First-principles data

Within BEEF-vdW on rev-vdW-DF2 geometries, an ordered monolayer of the thiol C12H10S (R-SH → RS* + ½ H2, R = biphenyl-4-yl) on bare W(110) surface (remark: not checked against measurements; a small difference, which magnifies errors) is found to have a reaction energy per added molecule (on going from 3.54 to 4.04 per nm², negative if favourable) of -1.9 eV and a reaction energy per added molecule (on going from 4.04 to 4.72 per nm², negative if favourable) of -2.7 eV.